Calculated properties

| Crystal | Functional | Remark | Migration energy of the Ti–vacancy pair on Ir sites along [310] [eV] | Migration energy of the Ti–vacancy pair on Ir sites along [1̄30] [eV] | E_m^[310] (Ti interstitial/interstitialcy) [eV] | E_m^[1̄30] (Ti interstitial/interstitialcy) [eV] |
|---|---|---|---|---|---|---|
| boundary diffusion of Ti along the Σ5 (001) TGB in face-centered cubic Ir | r²SCAN | this method missed its lab check | 1.55 | 1.57 | 1.40 | 1.40 |